First-principles data

- Sc2ZnAl (P4/mmm), (110) surface, 9.3 Å film: WC N(E) within ~0.2 eV of EF 0.925 states/eV per atom
- AuNiPd2 (R-3m, #166): HISS (remark: doubtful: the cells may be in different spin or electronic states, so their differences needn't come from the stated change) N(E) within ~0.2 eV of EF 0.245 states/eV per atom, degree of spin polarisation around EF -15.96 %, largest local magnetic moment (spin contribution) 1.462 μB
- AgPd3Te (P2_1/m, #11), (010) facet, slab thickness = 9.4 Å: HISS N(E) within ~0.2 eV of EF 0.267 states/eV per atom
- Mn3Pt (Pm-3m), (311) surface, 6.5 Å film: HSEsol (remark: doubtful: the result may owe much to the strain of another method's geometry) N(E) within ~0.2 eV of EF 0.341 states/eV per atom, degree of spin polarisation around EF -23.91 %, largest local magnetic moment (spin contribution) 4.380 μB
- hcp Ba (P6_3/mmc, #194), (0001) facet, slab thickness = 3.6 Å: PBEsol N(E) within ~0.2 eV of EF 4.296 states/eV per atom
- CHf2N (P4/nmm, #129), (110) facet, slab thickness = 6.8 Å: PBEsol N(E) within ~0.2 eV of EF 0.218 states/eV per atom
- La4Sc (I4/mmm, #139), (101) facet, slab thickness = 7.2 Å: r2SCAN N(E) within ~0.2 eV of EF 1.636 states/eV per atom
- As2C2Nb3Ti (P3m1, #156): optB88-vdW N(E) within ~0.2 eV of EF 0.285 states/eV per atom